Computed values

ThRu$_2$P$_2$ (thorium ruthenium phosphide) [#62] was studied in DFT (r2SCAN), where its volume equals 16.4 Å³ per atom.
Within HSEsol, CuTiO3 [P-1] is found to have a net magnetic moment μ of 0.00 μ_B/atom.